First-principles data

PET-OMAD-S (machine-learned potential) run on InGa3Al3As7 (Cm, no. 8) finished: lowest optical phonon at the zone centre (negative if imaginary) = 46.29 cm⁻¹
r2SCAN run on CsMnTlF6 (Imma, no. 74) finished: largest spin moment on one atom = 4.520 μB
PBEsol run on Cs2PbO3 (Cmcm, no. 63) finished: density = 6.534 g/cm³, mean distance to the nearest neighbour = 2.380 Å, lattice constant a = 11.26 Å, lattice constant b = 7.745 Å, lattice constant c = 6.072 Å, mean distance from the O site to its first shell of neighbours = 2.164 Å
r2SCAN+D3(BJ) run on InB5N5P (P3m1, no. 156) finished: density = 3.578 g/cm³, mean distance to the nearest neighbour = 1.699 Å, lattice constant a = 2.606 Å, lattice constant c = 21.30 Å, mean distance from the In site to its 3 nearest neighbours = 2.300 Å